Calculated properties

- cadmium grain-boundary diffusion along the CSL Σ5 (210)[001] symmetric tilt boundary in face-centred cubic copper: DFT-PBEsol (remark: the same calculation in r2SCAN missed its lab check) migration energy of the Cd–vacancy pair on Cu sites along [001] 1.38 eV, migration energy of the Cd–vacancy pair on Cu sites along [1-20] 1.38 eV